Computed values

NbAl3 (I4/mmm) | r²SCAN | formation energy: -0.40 eV per atom
Sn8CuAu (No. 21), [100] axis strained uniaxially by -1% | GGA-PBEsol | lattice constant a: 6.371 Å | lattice constant b: 11.73 Å | lattice constant c: 6.437 Å | density: 8.359 g/cm³ | mean distance to the nearest neighbour: 2.773 Å | shortest distance from Au to its first shell of neighbours: 2.857 Å